DFT results

compound	system	method	remark	result
amorphous In-Ga oxide (In:Ga = 1:2)	O atom (neighbours Ga at 1.96 Å (which has 6 O), Ga at 1.98 Å (5 O), In at 2.18 Å (6 O), In at 2.26 Å (5 O)), defect-free, quenched sample 1, 1 eV broadening, energy scale calibrated to ZnO's measured peak	r²SCAN with a full core hole	not checked against measurements; a learned potential made the glass	peak cross-section of the O K-edge absorption (1st of 2 peaks) 1.09 Mb; peak cross-section of the O K-edge absorption (2nd of 2 peaks) 0.95 Mb
amorphous Ga-Zn oxide (Ga:Zn = 1:5)	O atom (neighbours Zn at 1.84 Å (which has 3 O), Zn at 1.89 Å (4 O), Zn at 1.94 Å (4 O); 2.89 Å from the defect) at an O vacancy (charge 0; the missing O was bonded to 1 Ga and 2 Zn; nearest metals Ga at 1.6 Å, Zn at 1.7 Å, Zn at 2.4 Å, Zn at 2.8 Å and Zn at 2.8 Å), 1 eV broadening, energy scale calibrated to ZnO's measured peak	r²SCAN with half a core hole	not checked against measurements; a learned potential made the glass	peak cross-section of the O K-edge absorption (1st of 2 peaks) 1.05 Mb; peak cross-section of the O K-edge absorption (2nd of 2 peaks) 0.52 Mb
a-Ga-Zn-O (cation ratio Ga:Zn = 2:1)	O atom (neighbours Ga at 1.81 Å (which has 4 O), Ga at 1.87 Å (4 O), Ga at 1.92 Å (5 O)), defect-free, quenched sample 7, 1 eV broadening, energy scale calibrated to ZnO's measured peak	r²SCAN with half a core hole	not checked against measurements; a learned potential made the glass	peak cross-section of the O K-edge absorption (1st of 4 peaks) 1.05 Mb; peak cross-section of the O K-edge absorption (2nd of 4 peaks) 1.05 Mb; peak cross-section of the O K-edge absorption (3rd of 4 peaks) 0.76 Mb; peak cross-section of the O K-edge absorption (4th of 4 peaks) 0.76 Mb
amorphous In-Ga-Zn oxide (In:Ga:Zn = 1:4:1)	O atom (of a hydroxyl; neighbours Ga at 1.97 Å (which has 5 O), Ga at 2.03 Å (5 O); H at 0.976 Å; 0.98 Å from the defect) at interstitial H (charge +1; as a hydroxyl; nearest metals Ga at 2.5 Å, Ga at 2.5 Å, Ga at 2.7 Å, Ga at 2.7 Å and Ga at 2.8 Å), 1 eV broadening, energy scale calibrated to ZnO's measured peak	r²SCAN with half a core hole	not checked against measurements; a learned potential made the glass	peak cross-section of the O K-edge absorption (1st of 3 peaks) 1.14 Mb; peak cross-section of the O K-edge absorption (2nd of 3 peaks) 0.98 Mb; peak cross-section of the O K-edge absorption (3rd of 3 peaks) 1.03 Mb
non-crystalline In–Ga–Zn oxide with [In]:[Ga]:[Zn] = 3:2:1	O atom (neighbours Ga at 1.89 Å (which has 4 O), Zn at 2.05 Å (5 O), Ga at 2.08 Å (5 O), In at 2.14 Å (5 O)), defect-free, quenched sample 5, 1 eV broadening, energy scale calibrated to ZnO's measured peak	LAK with a full core hole on r²SCAN geometries	not checked against measurements; a learned potential made the glass	peak cross-section of the O K-edge absorption (1st of 2 peaks) 1.02 Mb; peak cross-section of the O K-edge absorption (2nd of 2 peaks) 1.09 Mb
a-In-Ga-O (cation ratio In:Ga = 1:1)	O atom (neighbours Ga at 1.87 Å (which has 5 O), In at 2.09 Å (5 O), In at 2.12 Å (5 O); 2.28 Å from the defect) at an O vacancy (charge +2; the missing O was bonded to 2 In and 2 Ga; nearest metals Ga at 2.0 Å, Ga at 2.1 Å, In at 2.4 Å, In at 2.5 Å and Ga at 3.2 Å), 1 eV broadening, energy scale calibrated to ZnO's measured peak	LAK with a full core hole on r²SCAN geometries	not checked against measurements; a learned potential made the glass	peak cross-section of the O K-edge absorption (1st of 2 peaks) 1.17 Mb; peak cross-section of the O K-edge absorption (2nd of 2 peaks) 0.65 Mb
a-Ga-Zn-O (cation ratio Ga:Zn = 5:1)	O atom (neighbours Ga at 1.87 Å (which has 5 O), Zn at 1.90 Å (3 O), Ga at 1.92 Å (6 O)), defect-free, quenched sample 4, 1 eV broadening, energy scale calibrated to ZnO's measured peak	LAK with a full core hole on r²SCAN geometries	not checked against measurements; a learned potential made the glass	peak cross-section of the O K-edge absorption (1st of 3 peaks) 1.07 Mb; peak cross-section of the O K-edge absorption (2nd of 3 peaks) 0.67 Mb; peak cross-section of the O K-edge absorption (3rd of 3 peaks) 0.78 Mb
amorphous InGaZnO4 generated with a cooling rate of 3 K/ps	mean spectrum of 64 random O atoms, defect-free, 1 eV broadening, energy scale calibrated to ZnO's measured peak	r²SCAN with half a core hole	not checked against measurements; a learned potential made the glass	peak cross-section of the O K-edge absorption (1st of 2 peaks) 0.94 Mb; peak cross-section of the O K-edge absorption (2nd of 2 peaks) 0.95 Mb
a-In-Ga-O (cation ratio In:Ga = 2:1)	O atom (neighbours In at 2.05 Å (which has 5 O), In at 2.13 Å (6 O), In at 2.17 Å (6 O)), defect-free, quenched sample 6, 1 eV broadening, energy scale calibrated to ZnO's measured peak	LAK with a full core hole on r²SCAN geometries	not checked against measurements; a learned potential made the glass	peak cross-section of the O K-edge absorption (1st of 2 peaks) 0.98 Mb; peak cross-section of the O K-edge absorption (2nd of 2 peaks) 0.85 Mb
a-In-Ga-O (cation ratio In:Ga = 1:5)	O atom (neighbours Ga at 1.86 Å (which has 5 O), Ga at 1.89 Å (5 O), In at 2.11 Å (6 O)), defect-free, quenched sample 4, 1 eV broadening, energy scale calibrated to ZnO's measured peak	r²SCAN with half a core hole	not checked against measurements; a learned potential made the glass	peak cross-section of the O K-edge absorption (1st of 3 peaks) 1.18 Mb; peak cross-section of the O K-edge absorption (2nd of 3 peaks) 1.03 Mb; peak cross-section of the O K-edge absorption (3rd of 3 peaks) 1.02 Mb
a-In-Zn-O (cation ratio In:Zn = 1:5)	O atom (neighbours Zn at 1.94 Å (which has 3 O), Zn at 2.00 Å (4 O), Zn at 2.00 Å (4 O), Zn at 2.09 Å (4 O); 2.35 Å from the defect) at an O vacancy (charge +2; the missing O was bonded to 4 Zn; nearest metals Zn at 2.0 Å, Zn at 2.4 Å, Zn at 2.4 Å, Zn at 2.5 Å and Zn at 3.2 Å), 1 eV broadening, energy scale calibrated to ZnO's measured peak	LAK with a full core hole on r²SCAN geometries	not checked against measurements; a learned potential made the glass; includes a lasting rearrangement of the glass	peak cross-section of the O K-edge absorption (1st of 3 peaks) 0.94 Mb; peak cross-section of the O K-edge absorption (2nd of 3 peaks) 0.82 Mb; peak cross-section of the O K-edge absorption (3rd of 3 peaks) 0.44 Mb
Ga2O3 in the amorphous phase	O atom (neighbours Ga at 1.85 Å (which has 4 O), Ga at 1.86 Å (4 O), Ga at 1.92 Å (5 O)), defect-free, quenched sample 5, 1 eV broadening, energy scale calibrated to ZnO's measured peak	r²SCAN with a full core hole	not checked against measurements; a learned potential made the glass	peak cross-section of the O K-edge absorption (1st of 2 peaks) 1.32 Mb; peak cross-section of the O K-edge absorption (2nd of 2 peaks) 1.01 Mb
non-crystalline In–Ga–Zn oxide with [In]:[Ga]:[Zn] = 2:1:2	O atom (neighbours Ga at 1.97 Å (which has 5 O), In at 2.13 Å (7 O), In at 2.17 Å (5 O), Zn at 2.40 Å (5 O)), defect-free, quenched sample 5, 1 eV broadening, energy scale calibrated to ZnO's measured peak	r²SCAN with half a core hole	not checked against measurements; a learned potential made the glass	peak cross-section of the O K-edge absorption (1st of 2 peaks) 1.10 Mb; peak cross-section of the O K-edge absorption (2nd of 2 peaks) 1.36 Mb
non-crystalline In–Ga–Zn oxide with [In]:[Ga]:[Zn] = 5:1:3	O atom (of a hydroxyl; neighbours In at 2.12 Å (which has 5 O), In at 2.25 Å (6 O), In at 2.44 Å (6 O); H at 1.042 Å; 1.04 Å from the defect) at interstitial H (charge +1; as a hydroxyl; nearest metals In at 2.6 Å, In at 2.6 Å, In at 2.7 Å, In at 2.7 Å and In at 2.8 Å), 1 eV broadening, energy scale calibrated to ZnO's measured peak	r²SCAN with a full core hole	not checked against measurements; a learned potential made the glass	peak cross-section of the O K-edge absorption (1st of 4 peaks) 0.79 Mb; peak cross-section of the O K-edge absorption (2nd of 4 peaks) 0.79 Mb; peak cross-section of the O K-edge absorption (3rd of 4 peaks) 1.35 Mb; peak cross-section of the O K-edge absorption (4th of 4 peaks) 0.41 Mb
amorphous Ga-Zn oxide (Ga:Zn = 1:1)	O atom (neighbours Ga at 1.93 Å (which has 5 O), Ga at 1.95 Å (4 O), Zn at 2.01 Å (4 O), Zn at 2.22 Å (4 O); 2.64 Å from the defect) at an O vacancy (charge 0; the missing O was bonded to 1 Ga and 3 Zn; nearest metals Zn at 1.4 Å, Zn at 1.8 Å, Zn at 2.1 Å, Ga at 2.2 Å and Ga at 3.5 Å), 1 eV broadening, energy scale calibrated to ZnO's measured peak	r²SCAN with half a core hole	not checked against measurements; a learned potential made the glass	peak cross-section of the O K-edge absorption (1st of 3 peaks) 1.23 Mb; peak cross-section of the O K-edge absorption (2nd of 3 peaks) 0.69 Mb; peak cross-section of the O K-edge absorption (3rd of 3 peaks) 0.88 Mb
non-crystalline In–Ga–Zn oxide with [In]:[Ga]:[Zn] = 2:2:1	O atom (neighbours Zn at 2.05 Å (which has 4 O), In at 2.14 Å (6 O), In at 2.15 Å (5 O), In at 2.18 Å (6 O)), defect-free, quenched sample 8, 1 eV broadening, energy scale calibrated to ZnO's measured peak	r²SCAN with a full core hole	not checked against measurements; a learned potential made the glass	peak cross-section of the O K-edge absorption (1st of 2 peaks) 0.87 Mb; peak cross-section of the O K-edge absorption (2nd of 2 peaks) 0.99 Mb